With DFT (r2SCAN), we obtain for missing O atom with N added, near the boundary of amorphous HfO2 on amorphous SiO2 (in the amorphous HfO2, 1.2 Å away from interface 1) (remark: one site in one model; a metastable level in HSE06; the same calculation in HSE06 missed its lab check) an ε(0/-1) − E_VBM, a-HfO2 of 1.21 eV.
Calculations on missing O atom with 2 H atoms added, near the boundary of amorphous HfO2 on amorphous Al2O3 (in the amorphous Al2O3, 0.1 Å away from interface 1) with TASK (remark: one site in one model; includes a wider rearrangement of the stack; the same calculation in HSE06 missed its lab check) yield an ε(+2/0) − E_VBM, a-HfO2 of 3.02 eV.